When the reaction Mn(OCH3)2* → Mn vacancy + Mn(OCH3)2(g) at a top Mn atom (originally bonded to 5 Cl) on MnCl2(10-14) (surface unit cell of 1.58 nm²) is calculated with ωB97M-V//r2SCAN+rVV10 (remark: not checked against measurements), the E_des(etch product) is 4.02 eV.

We ran RPBE//r2SCAN+rVV10 on the reaction Hf(NMe2)3* + F* → Hf vacancy + HfF(NMe2)3(g) at a top Hf atom (originally bonded to 6 F) on HfF4(-111) (surface unit cell of 1.78 nm²) (remark: not checked against measurements; a state may be metastable) and found that its E_des(etch product) is 0.32 eV.

When the reaction Zr(acac)3* + F* → Zr vacancy + ZrF(acac)3(g) at a top Zr atom (originally bonded to 6 F) on non-crystalline ZrF4 (surface unit cell of 1.39 nm²) is calculated with r2SCAN+rVV10 (remark: not checked against measurements; a state may be metastable; crowded by its periodic images; one site of one small amorphous model), the E_des(etch product) is 3.25 eV.

We ran ωB97M-V//r2SCAN+rVV10 on the reaction Ca(NMe2)2* → Ca vacancy + Ca(NMe2)2(g) at a top Ca atom (originally bonded to 7 F) on CaF2(111) (surface unit cell of 1.52 nm²) (remark: not checked against measurements; a state may be metastable) and found that its E_des(etch product) is 5.65 eV.

When the reaction Hf(NMe3)* + 4 F* → Hf vacancy + HfF4(NMe3)(g) at a top Hf atom (originally bonded to 6 F; already out on the surface, 6.3 Å from its lattice site) on fluorine-terminated m-HfO2(-111) with a F surface density of 18.3 nm⁻² (surface: rebuilt, cell area: 1.31 nm²) is calculated with r2SCAN+rVV10 (remark: not checked against measurements; the surface has many rebuilt forms, and lower ones may exist; the surface is metastable, as it has a lower form), the E_des(etch product) is 3.28 eV.

We ran r2SCAN+rVV10 on the reaction Sn(tfac)* + 3 F* → Sn vacancy + SnF3(tfac)(g) (tfac = trifluoroacetylacetonate) at a top Sn atom (originally bonded to 6 F) on SnF4(001) (surface unit cell of 1.65 nm²) (remark: not checked against measurements) and found that its E_des(etch product) is 4.51 eV.

We ran RPBE//r2SCAN+rVV10 on the reaction LaBr2* + Cl* → La vacancy + LaClBr2(g) at a top La atom (originally bonded to 8 Cl) on LaCl3(10-10) (1.96 nm² cell) (remark: not checked against measurements) and found that its E_des(etch product) is 2.21 eV.

When the reaction Li(THF)* + F* → Li vacancy + LiF(THF)(g) at a top Li atom (originally bonded to 5 F) on LiF(100) (surface unit cell of 1.18 nm²) is calculated with rev-vdW-DF2//r2SCAN+rVV10 (remark: not checked against measurements), the E_des(etch product) is 3.40 eV.

We ran RPBE//r2SCAN+rVV10 on the reaction In(N2H4)* + 3 F* → In vacancy + InF3(N2H4)(g) at a top In atom (originally bonded to 3 O and 3 F) on fluorinated bixbyite In2O3(111), F areal density 3.4 × 10¹⁴ cm⁻² (surface unit cell of 1.78 nm²) (remark: not checked against measurements; a state may be metastable) and found that its E_des(etch product) is 2.87 eV.

We ran RPBE//r2SCAN+rVV10 on the reaction Al(en)* + 3 F* → Al vacancy + AlF3(en)(g) (en = ethylenediamine) at a top Al atom (originally bonded to 3 F and 3 O) on fluorinated α-phase Al2O3(0001) with 10.2 F per square nanometre (surface: rebuilt, cell area: 1.37 nm²) (remark: not checked against measurements; a state may be metastable; the surface has many rebuilt forms, and lower ones may exist) and found that its E_des(etch product) is 3.20 eV.

When the reaction Cu(NH3)* + Cl* → Cu vacancy + CuCl(NH3)(g) at a top Cu atom (originally bonded to 3 Cl) on CuCl(110) (surface unit cell of 1.60 nm²) is calculated with ωB97M-V//r2SCAN+rVV10 (remark: not checked against measurements; the whole slab distorted, so it may not be the real surface), the E_des(etch product) is 1.76 eV.

When the reaction Zn(CF3COO)2* → Zn vacancy + Zn(CF3COO)2(g) at a top Zn atom (originally bonded to 5 F) on ZnF2(110) (surface unit cell of 1.65 nm²) is calculated with HSE06-D3(BJ)//r2SCAN+rVV10 (remark: not checked against measurements; a state may be metastable), the E_des(etch product) is 3.59 eV.

We ran r2SCAN+rVV10 on the reaction Hf(CF3COO)3* + Cl* → Hf vacancy + HfCl(CF3COO)3(g) at a top Hf atom (originally bonded to 4 O and 3 Cl) on chlorinated monoclinic HfO2(-111) surface at a Cl coverage of 9.2 nm⁻² (surface unit cell of 1.31 nm²) (remark: not checked against measurements; includes the strain of a crowded layer; may include a rearrangement of the surface) and found that its E_des(etch product) is 3.31 eV.

When the reaction Sr(OiPr)* + F* → Sr vacancy + SrF(OiPr)(g) at a top Sr atom (originally bonded to 7 F) on SrF2(111) (1.29 nm² cell) is calculated with RPBE//r2SCAN+rVV10 (remark: not checked against measurements), the E_des(etch product) is 4.67 eV.

When the reaction Co(dmae)2* → Co vacancy + Co(dmae)2(g) (dmae = 2-dimethylaminoethoxide) at a top Co atom (originally bonded to 5 Cl) on CoCl2(10-14) (surface unit cell of 1.49 nm²) is calculated with rev-vdW-DF2//r2SCAN+rVV10 (remark: not checked against measurements), the E_des(etch product) is 2.16 eV.

When the reaction Al(OiPr)3* → Al(OiPr)3(g) at the added Al atom (originally bonded to 5 F) on α-AlF3(01-12) with an added AlF3 monomer (surface unit cell of 1.92 nm²) is calculated with RPBE//r2SCAN+rVV10 (remark: not checked against measurements), the E_des(etch product) is 1.34 eV.

We ran ωB97M-V//r2SCAN+rVV10 on the reaction Si(SCH3)4* + 4 H* (on O) → Si vacancy holding 4 H + Si(SCH3)4(g) at a top Si atom (originally bonded to 4 O) on amorphous SiO2 presenting 1.4 free OH per nm² (surface unit cell of 1.45 nm²) (remark: not checked against measurements; a state may be metastable; another Si also takes a fifth neighbour, which the equation doesn't show; one patch of a glass that a learned potential made; the site is in a strained three-membered ring; the surface is metastable, as it has a lower form) and found that its E_des(etch product) is 1.20 eV.

We ran r2SCAN+rVV10 on the reaction Ga(CF3COO)* + 2 F* → Ga vacancy + GaF2(CF3COO)(g) at a top Ga atom (originally bonded to 5 F) on GaF3(01-12) at its fivefold site (2.01 nm² cell) (remark: not checked against measurements) and found that its E_des(etch product) is 5.48 eV.

When the reaction Cu(CNCH3)2* + 2 Cl* → Cu vacancy + CuCl2(CNCH3)2(g) at a top Cu atom (originally bonded to 4 Cl) on CuCl2(001) (surface unit cell of 1.67 nm²) is calculated with HSE06-D3(BJ)//r2SCAN+rVV10 (remark: not checked against measurements; a lower magnetic state may exist; a state may be metastable; another spin state is close in energy; its electronic state is in doubt), the E_des(etch product) is 2.49 eV.

When the reaction Mg(OiPr)2* + 2 H* (on O) → Mg vacancy holding 2 H + Mg(OiPr)2(g) at a top Mg atom (originally bonded to 5 O) on bare MgO(100) (1.41 nm² cell) is calculated with RPBE//r2SCAN+rVV10 (remark: not checked against measurements; a state may be metastable), the E_des(etch product) is 2.22 eV.

When the reaction Hf(OCH3)* + 3 F* → Hf vacancy + HfF3(OCH3)(g) at a top Hf atom (originally bonded to 6 F) on HfF4(-111) (1.78 nm² cell) is calculated with rev-vdW-DF2//r2SCAN+rVV10 (remark: not checked against measurements), the E_des(etch product) is 2.66 eV.

When the reaction La(dmae)2* + F* → La vacancy + LaF(dmae)2(g) (dmae = 2-dimethylaminoethoxide) at a top La atom (originally bonded to 9 F) on LaF3(0001) (surface unit cell of 1.33 nm²) is calculated with ωB97M-V//r2SCAN+rVV10 (remark: not checked against measurements; a state may be metastable; crowded by its periodic images), the E_des(etch product) is 7.14 eV.

We ran ωB97M-V//r2SCAN+rVV10 on the reaction HfBr4* → Hf vacancy + HfBr4(g) at a top Hf atom (originally bonded to 6 F) on non-crystalline HfOF2 (surface unit cell of 1.39 nm²) (remark: not checked against measurements; a state may be metastable; one site of one small amorphous model) and found that its E_des(etch product) is 2.56 eV.

When the reaction NiCl2(py)* + 2 H* (on O) → Ni vacancy holding 2 H + NiCl2(py)(g) (py = pyridine) at a top Ni atom (originally bonded to 5 O) on bare NiO(100) surface (surface unit cell of 1.38 nm²) is calculated with RPBE//r2SCAN+rVV10 (remark: not checked against measurements), the E_des(etch product) is 0.59 eV.